Simulation summary

Crystal  System  Functional  Remark  Quadrupole coupling C_Q of ²H [MHz]  Field-gradient asymmetry η
amorphous InGaZnO4 of low density (5.53 g/cm³)  H atom (of a hydroxyl; nearest O at 0.964 and 2.24 Å; its O has Zn at 1.94 Å (which has 4 O), Ga at 2.02 Å (5 O)) at interstitial H (charge -1; as a hydroxyl; nearest metals Zn at 2.4 Å, Zn at 2.4 Å, Ga at 2.5 Å, In at 2.9 Å and Ga at 2.9 Å)  DFT-r2SCAN  such values missed their lab check, which had only other elements; a learned potential made the glass; metals trap two of the electrons, and in HSE06 such forms are almost never as stable as charge +1; includes a lasting rearrangement of the glass  0.307  0.06